Simulation summary

crystal & space group & case & method & remark & result \\
\hline
clean W(110) & - & band of the S-C stretch of CH2 bonded to C and S (one mode per cell) at the reacting site after the step EtSH → SEt* + H* (EtSH dissociates at a bond to H), 1.1 nm² cell & PBEsol & such values missed their lab check in r2SCAN+rVV10; the product may have lower forms & harmonic frequency ω 607 cm-1 \\
H-terminated Si(100)-(2×1) (one H per dimer atom) & - & band of the bend of CH bonded to two C and Hf (mixed with the C-C stretch of CH bonded to two C and Hf; the 2nd highest in wavenumber of 6 such; 3 modes per cell) at the reacting site after the step Si-H* + Hf(MeCp)2Me(OMe) → Si-Hf(MeCp)2(OMe)* + CH4, 1.2 nm² cell & rev-vdW-DF2 & the product may have lower forms & intensity-weighted band center in the harmonic approximation 1217 cm-1 \\
ordered Hf0.5Zr0.5O2 & #7 & complex of C substituting for O and La substituting for Hf, polar orthorhombic phase, Hf and Zr in alternate (001) planes, charge -1, at a 4-fold site of O, C1 symmetry, local vibrational mode: the only one, an asymmetric Zr-C-Hf stretch & PBEsol at r²SCAN's lattice & its lab check passed, but had no case like this & harmonic frequency ω 841 cm-1 \\
zinc-blende GaP & F-43m & Mg on Ga's site next to O on P's site, charge -1, Cs symmetry, local vibrational mode: the 3rd highest of 3, in a phonon gap & HSE06 at r²SCAN's lattice & its lab check passed, but had no case like this & vibrational wavenumber in the harmonic approximation using a cell with 64 sites and a single k point 283 cm-1 \\
wurtzite aluminum nitride & - & complex of Li substituting for Al and H in an interstitial position, charge -1, C3v symmetry, local vibrational mode: the 2nd highest of 2, mostly of atoms other than the defect's H and Li, in a phonon gap & HSE06 at r²SCAN's lattice & its lab check passed, but had no case like this & harmonic frequency ω 599 cm-1 \\
bixbyite yttrium oxide & - & complex of Ca substituting for Y and N substituting for O, charge +2, C1 symmetry, local vibrational mode: the only one, mainly a stretch of O-N & HSE06 at r²SCAN's lattice & its lab check passed, but had no case like this & harmonic frequency ω 1508 cm-1 \\
alpha-alumina & #167 & complex of Ge substituting for Al and Si substituting for Al, charge -2, C3 symmetry, local vibrational mode: the highest of 2, 2-fold degenerate & PBEsol at r²SCAN's lattice & its lab check passed, but had no case like this & harmonic frequency ω 960 cm-1 \\
amorphous InGaZnO4 with 6.9 OH per nm² & - & band of the umbrella of CH3 bonded to Si (2 modes per cell) at the reacting site before the step O-H* + O-SiMe2(NMe2)* → (O)2SiMe2* + HNMe2 (earlier: SiMe2(NMe2)2 binds at O-H and loses NMe2 as HNMe2), 1.2 nm² cell & r²SCAN+rVV10 & such values missed their lab check in r2SCAN+rVV10; one small patch, and a learned potential made the glass & intensity-weighted band center in the harmonic approximation 1267 cm-1; ν̃_harm with H replaced by ²H 1014 cm-1 \\
hydroxylated monoclinic HfO2(001), with 7.6 bridging OH per nm² & - & band of the Hf-Cl stretch of Cl bonded to Hf (one mode per cell) at the reacting site after the step O-H* + O-HfCl3* → (O)2HfCl2* + HCl (earlier: HfCl4 binds at O-H and loses Cl as HCl; one surface proton had also moved), 1.1 nm² cell & rev-vdW-DF2 & such values missed their lab check in r2SCAN+rVV10; the product may have lower forms; less sure, as it couples to atoms that were held & harmonic frequency ω 361 cm-1 \\
α-quartz germanium dioxide & #152 & complex of N substituting for O and P substituting for Ge, charge 0, C1 symmetry, local vibrational mode: the 2nd highest of 7 & r2SCAN & its lab check passed, but had no case like this; may lie within the host's longitudinal optical band & harmonic frequency ω 1011 cm-1; ν̃_harm (¹⁴N → ¹⁵N at the defect's N) 1010 cm-1 \\
zinc-blende InP & F-43m & N on P's site next to interstitial H, charge +1, C3v symmetry, local vibrational mode: the 2nd highest of 4, a bend or wag of H across its bond to N, 2-fold degenerate & r2SCAN & - & harmonic frequency ω 803 cm-1; vibrational wavenumber in the harmonic approximation using a cell with 64 sites and a single k point 808 cm-1; wavenumber ν̃ in the harmonic approximation for ²H on the defect's H site 599 cm-1; ν̃_harm (¹⁴N → ¹⁵N at the defect's N) 801 cm-1 \\
tungstenite (tungsten disulfide) & #194 & complex of C substituting for S and C substituting for S, 2H polytype, at the measured lattice, charge -1, D3h symmetry, local vibrational mode: the 3rd highest of 5, shared by the defect's C and C & PBEsol & - & harmonic frequency ω 683 cm-1 \\